Simulation summary

[SOGGA] Al4CN2O in I-42m: volume = 11 Å³/atom
[MACE-MPA-0 (machine-learned potential)] HfGeAs in P4/nmm: volume = 18 Å³/atom
[HSE06 hybrid DFT] rhombohedral CsYS2 in R3m: volume = 29 Å³/atom
[DFT (PBEsol)] tetragonal Sb4AlN5 in I-4m2: volume = 16 Å³/atom